InSn3Sb (C2/m) by HSE06 with spin-orbit coupling => E_inv (HSE06, negative for inverted bands) -0.53 eV